Compound & Symmetry & System & Functional & Result \\
\hline
C & Fd-3m & Be on C's site, charge -1, spin 1/2, about C3v symmetry & PBEsol on HSE06 geometries & net spin on all the Be atoms 0.11 electrons; net spin on all the C atoms 0.89 electrons \\
gallium(III) nitride & - & Mn incorporated on the Ga sublattice adjacent to Be incorporated on the Ga sublattice, -1 charge state, spin-2, near-Cs symmetry & PBEsol on HSE06 geometries & net spin on all the Be atoms 0.02 electrons; net spin on all the Ga atoms 0.14 electrons; net spin on all the Mn atoms 3.55 electrons; net spin on all the N atoms 0.29 electrons \\